With r²SCAN+rVV10, we obtain for CaMnCl6 (C2) a largest spin moment on one atom of 2.993 μB.
Calculations on a substitutional Sb impurity at the Bi site in monoclinic Sc4BiTe2Se (#10) (1 out of 4) with DFT (r2SCAN) yield a density of states within about 0.4 eV of the Fermi level of 0.576 states/eV per atom.
With HISS+SOC, we obtain for orthorhombic InGaNAs (#26) a theoretical band gap of 0.77 eV.
Calculations on the monoclinic Sn3Ge2Si(010) surface (#8) (film thickness: 6.4 Å, termination: H) with DFT (PBEsol) yield a surface energy relative to the bulk and H2 molecules of 0.391 J/m².
Calculations on Al substituting for Zn (site 3 of 3) in CdZn6O7 (Imm2) (1 in 12) with optPBE-vdW (remark: doubtful: it includes the strain energy of another functional's geometry) yield a substitution energy of -3.46 eV.
With DFT (PBEsol), we obtain for a neutral missing Ni atom (site 1 of 2) in orthorhombic Fr2Ni3S4 (#69) (36-atom supercell) a net spin moment of the cell of 1.989 μB and a largest spin moment on one atom of 0.199 μB.
With OFR2, we obtain for a neutral Mg-on-Ni antisite defect in Mg2Ni3Si Laves phase (24-atom supercell) a density of states within about 0.4 eV of the Fermi level of 0.427 states/eV per atom.
Calculations on the orthorhombic In3PAs2(100) surface (#44) (t_film = 4.3 Å) with WC (remark: doubtful: it includes the strain energy of another functional's geometry) yield a surface energy of 0.50 J/m².
With r²SCAN+D3(BJ), we obtain for Ni5AsTe2 (I4/mmm) a density of states within about 0.2 eV of the Fermi level of 0.665 states/eV per atom.
Calculations on the tetragonal CrCu8(001) surface (#139) (t_film = 5.4 Å) with HSEsol (remark: doubtful: it includes the strain energy of another functional's geometry) yield a surface energy of 1.59 J/m².
With HISS+SOC, we obtain for the (101) surface of Ca3W2N6 (I4/mmm) (3.8 Å film) a theoretical band gap of 3.42 eV.
With PET-OMAD-S (machine-learned potential), we obtain for a neutral missing Ga atom (site 3 of 3) in tetragonal Sr2IrPt3Ga4 (#115) (30-atom host supercell, chemical potentials taken from the elemental phases) a defect formation energy of 2.38 eV.
Calculations on the tetragonal Sc2PdAu(110) surface (#123) (t_film = 9.4 Å) with DFT (PBEsol) yield a surface energy of 1.31 J/m².
With SevenNet-0+D3(BJ) (machine-learned potential), we obtain for a substitutional O impurity at the F site (3-fold site) in orthorhombic KCd2F5 (#71) (1 out of 20) a substitution energy of 3.31 eV.
Calculations on hexagonal lithium sulfide (#194) with HSE06@PBE yield a theoretical band gap of 4.08 eV.
With HSE06+D3(BJ), we obtain for monoclinic Sn3PtS5Te3 (#8) a density of states within about 0.4 eV of the Fermi level of 0.105 states/eV per atom.
With DFT (r2SCAN), we obtain for neutral interstitial O in monoclinic PtNi2Cu3 (#8) (36-atom supercell) a density of states within about 0.4 eV of the Fermi level of 0.963 states/eV per atom.
With PBEsol+D3(BJ), we obtain for the orthorhombic KLiCu2Br4(001) surface (#23) (t_film = 12.5 Å) an electron affinity of 3.21 eV.
Calculations on the hexagonal Mg2NiSi(11-20) surface (#194) (t_film = 6.1 Å) with hybrid DFT (HSE06) yield a theoretical band gap of 0.00 eV.
Calculations on rhombohedral Zn2HfGeO6 (#146) with SevenNet-0 (machine-learned potential) yield a volume of 11.1 Å³ per atom.
Calculations on the tetragonal Fe2Al(110) surface (#141) (t_film = 6.3 Å) with MACE-MPA-0 (machine-learned potential) yield a surface energy of 2.17 J/m².
With TASK, we obtain for Ag3VS3Se (R3m) an onset of strong absorption (10 per μm) of 1.660 eV, a reflectance at 589 nm of 20.59 %, a refractive index at 589 nm of 2.508, an extinction coefficient at 589 nm of 0.572, a refractive index at 193 nm of 1.771 and an extinction coefficient at 193 nm of 0.582.
Calculations on tetragonal HfW4O12 (#139) with r²SCAN+SOC yield a density of states within about 0.4 eV of the Fermi level of 0.293 states/eV per atom.
Calculations on cubic NbCo4Al (#216) with PBEsol+DMFT yield a largest lasting moment of a d shell in the paramagnet of 0.292 μB and a largest instantaneous moment of a d shell of 1.752 μB.